GGA-PBEsol run on Ba3 Nb1 O9 Sr1 Ta1 (space group P3m1) (remark: doubtful: the cell and its end members may not have kept one structure) finished: ΔE_mix vs. P-3m1 Ba3SrNb2O9 and P-3m1 Ba3SrTa2O9 = -0.169 meV per atom